First-principles data

With PET-OMAD-S (machine-learned potential), we obtain for Pb2CdSnTe4 (space group P4mm) (-1.6% biaxial strain in the (110) plane) a volume per atom of 30.3 Å³/atom.

With MACE-MPA-0 (machine-learned potential), we obtain for Ga4 Ta2 Zr1 (space group I4/mmm) a compression modulus of 143 GPa.

Calculations on Fe1 Mn2 Si1 (space group F-43m) with HSE06 (remark: not the ground state; doubtful; without LO-TO splitting) yield a highest optical phonon frequency at Γ of 268 cm⁻¹.

With r2SCAN, we obtain for Ba1 H6 Ir1 (space group R-3m) (remark: without LO-TO splitting) a highest optical phonon frequency at Γ of 2142 cm⁻¹.